Crystal; Space group; System; Functional; Remark; Result
ordered Ga0.125Al0.875N; Cm; Sb atom occupying an Al lattice site (SbAl), ordered alloy, 4b site with 4 N nearest neighbors at an average distance of 1.89 Å, under the growth conditions most favorable for the defect, Δμ_Sb = -0.2 eV and Δμ_Al = -2.23 eV relative to the elemental phases; r²SCAN with HSE06 band edges; not checked against measurements; "ΔEf(q = +1) with the Fermi energy at the VBM 2.05 eV; ΔEf(q = 0) with the Fermi energy at the VBM 5.36 eV; ΔEf(q = -1) with the Fermi energy at the VBM 10.13 eV; ΔEf(q = -2) with the Fermi energy at the VBM 15.03 eV; ΔEf(q = -3) with the Fermi energy at the VBM 20.61 eV"
HCl on 1 ML H-capped 4H-SiC(0001) (one H atop each top Si); -; associative (non-dissociative) adsorption at 1.02 nm⁻²; r²SCAN+rVV10; -; "total Bader charge summed over the adsorbate atoms, net of nuclear charge -0.02 e; adsorption-induced vacuum level shift 0.39 eV"
monoclinic zirconia; P2_1/c; N atom occupying an O lattice site (NO), ground-state configuration in each charge state; r2SCAN meta-GGA; not checked against measurements; "lowest principal value of the elastic dipole tensor for q = -1, EF = E_VBM (positive = expansive) 1.2 eV; intermediate principal value of the elastic dipole tensor (positive = expansive) for charge state -1, Fermi level at the VBM 1.8 eV; highest principal component of the elastic dipole tensor, P_max (charge state -1, Fermi level at the valence band maximum, positive for expansion of the host) 6.2 eV"
reaction Rh(acac)(cod)* → Rh(CH3C(O)CHC(CH2)O)(cod)* + H* on Rh(111); -; acac: acetylacetonate, cod: 1,5-cyclooctadiene; RPBE//rev-vdW-DF2; this method puts whole depositions too far uphill; reaction energy for separately adsorbed reactants and products -0.17 eV
cyclo[CH(SiI3)CHCHCHCH] adsorbed on Ru/Si-terminated CsCl-type RuSi(110); -; -; rev-vdW-DF2; this method missed its lab check; "adsorption energy (negative values indicate binding) -1.60 eV; formation energy relative to HI(g), SiH4(g), CH4(g) and H2(g) 2.21 eV"
wurtzite AlN; P63mc; interstitial Mn; r²SCAN with HSE06 band edges; "a lower state may be missing; a further charge may be stable"; lowest charge state that is stable -1 e
thermal ALD of NbSi2 on Si-terminated NbSi2(10-12) from Nb(CH3)3Cl2, then SiH3CH3; -; doses: 10 Pa for 2 s then 100 Pa for 10 s, with 5 s purges; a mean-field microkinetic model on RPBE//rev-vdW-DF2 (worse than guessing on published processes); "this model missed its lab check; the model has no sink for the precursor's carbon, so any that stays limits growth; some by-products' volatility is assumed; saturation is unsure, as dense layers rebuild the surface; no growth of NbSi2, with solid C favoured; that may be false, as this functional puts deposition too far uphill; not yet steady"; "net GPC (Nb, 300 °C) 0.00 atoms/nm²; net GPC (Si, 300 °C) 0.00 atoms/nm²"
Si0.5Ge0.5(100)-(2×1) with one H per dimer atom; -; etch step Cl2(g) → Cl (on a further Ge) + Cl (on a further Si), with the surface's Ge-Si parted (the first reaction of Cl2 near the Ge-Si dimer bond of (*Si)2(*SiH)GeH), site with one Ge atom initially bonded to one H (1.54 Å) and three Si (2.40, 2.41, 2.44 Å), 1.22 nm² surface cell; r²SCAN+rVV10; "this method missed its lab check on barriers; another bond may react more easily; one random arrangement of the alloy"; "forward activation barrier starting from the adsorbed reactant 0.32 eV; ΔETS (relative to the separated reactants) 0.06 eV; barrier height for the reverse reaction 3.30 eV; Ea,overall (largest rise from any state to a later one) 0.32 eV"
cubic yttrium oxide; -; Y-site vacancy (VY), charge 0, spin 1/2, on the Y site with 6 O at a mean 2.28 Å, about C2 symmetry, nucleus: Y with 6 O at 2.16 to 2.57 Å, 2.57 Å from the atom with the most spin, mean of 2 alike; DD-PBE0 on HSE06 geometries; the isotropic part lacks core polarization; "⁸⁹Y isotropic hyperfine coupling constant 1.11 MHz; ⁸⁹Y dipolar hyperfine coupling constant T (A∥ = A_iso + 2T) -0.23 MHz"
surface reaction C2H2_ads → CHC_ads + H_ads on Ti5Si3(0001), Si/Ti termination; -; -; optB88-vdW//rev-vdW-DF2; "the same calculation in rev-vdW-DF2 missed its lab check; the program warned about an electronic state; its magnetic state may differ from rev-vdW-DF2's; the barrier may be too low, as DFT didn't follow the whole path"; forward activation barrier from the adsorbed reactant 1.12 eV
Al in place of one Mo atom 5.2 Å below the Mo(111) surface; -; -; RPBE on rescaled rev-vdW-DF2 geometries; the same calculation in rev-vdW-DF2 missed its lab check on pure metals; E_f(Al_Mo) with respect to solid Al and Mo -0.09 eV
cleavage of the Si–O bond by aqueous OH⁻ in the Si(OH)2F-OSi(OH)3 cluster model of SiO2; -; extra explicit waters: 2, etchant: 1 M, mechanism: associative; DLPNO-CCSD(T)/CBS//B3LYP-D4 plus ωB97M-V/SMD solvation; this method missed its lab check; "ΔG of the reactant complex vs. separated reactants (25 °C) -43.9 kJ/mol; ΔG‡(TS1) vs. separated reactants (Si–O formation + H transfer, 25 °C) -5.1 kJ/mol; free energy of the adduct intermediate relative to the isolated reactants at 25 °C -51.2 kJ/mol; ΔG‡(TS2) with respect to the separated reactants for Si–O bond scission at 25 °C -8.5 kJ/mol; relative Gibbs energy of the post-reaction complex (25 °C, separated reactants as zero) -30.6 kJ/mol"
aqueous complex formation ([Zn(H2O)6]^2+ + CO3^2- = [Zn(HCO3)(OH)(H2O)4] + H2O); -; ligand, in any protonation state: carbonate; PBE0-D3(BJ)/SMD//B3LYP-D4 with 12 explicit outer waters; "the same calculation in ωB97M-V/SMD missed its lab check; the method's mean absolute error on like measurements is 2.2 log units"; log10 of the complex formation constant at 25 °C 5.7
a-HfO2 (6.7 OH/nm²); -; "surface Hf atom (bonded to 6 O, and to Cl of the adsorbate; 3.1 Å below the adsorbate-free surface's top heavy atom) beside intact adsorbed HfCl4, coverage 0.84 × 10¹⁴ cm⁻²"; r²SCAN+rVV10; one small patch, and a learned potential made the glass; "minimum bond distance r_min(Hf–O) 2.04 angstrom; max. Hf-O bond distance 2.22 angstrom; Hf(surface)-Cl(adsorbate) bond distance 2.75 angstrom"
gas-phase dissociative electron attachment e⁻ + GaH2(NEtMe) → GaH(NEtMe) + H⁻; -; -; PBE0-D3(BJ)//ωB97X-D3(BJ); not checked against measurements; thermodynamic threshold (T = 0 K) 2.74 eV
the reaction cyclo[C(CH2CH3)(SiH)CHCHCHCH]* → cyclo[C(CH2CH3)(Si)CHCHCHCH]* + H* on Ni/Si-terminated NiSi(111); -; -; harmonic transition-state theory on rev-vdW-DF2; this method missed its lab check on barriers; log10 of the site-normalized backward rate constant in s⁻¹ at unit coverages, 300 °C 4.1